DFT results

When a Si dangling bond back-bonded to three Si atoms near the Al2O3/Si(001) interface (0.5 Å into the Si from interface 2, the lower (001) face of Si against Al2O3, total charge 0, reaction: Si-H + HF → Si-F + H2) is calculated with HISS + transition-state theory with a kT/h prefactor (remark: one path at one site in one model; not checked against measurements), the log₁₀ of the forward reaction rate (s⁻¹) including zero-point energy at 125 °C is -5.1, the log₁₀ of the forward reaction rate (s⁻¹) including zero-point energy at 400 °C is 2.5, the log10 of the ZPE-corrected reverse rate constant in s⁻¹ at 125 °C is -13.1 and the log10 of the ZPE-corrected reverse rate constant in s⁻¹ at 400 °C is -2.3. We ran HSE06 + transition-state theory with a kT/h prefactor on a Si dangling bond (backed by two Si and one O) near the interface of SiO2 on Si(001) (1.2 Å into the Si from interface 1, total charge 0, reaction: Si-F + H2O → Si-OH + HF) (remark: one path at one site in one model; an end point may not be fully relaxed; not checked against measurements) and found that its log₁₀ of the forward reaction rate (s⁻¹) including zero-point energy at 125 °C is -5.9, its log₁₀ of the forward reaction rate (s⁻¹) including zero-point energy at 400 °C is 2.0, its log10 of the ZPE-corrected reverse rate constant in s⁻¹ at 125 °C is -0.1 and its log10 of the ZPE-corrected reverse rate constant in s⁻¹ at 400 °C is 5.5.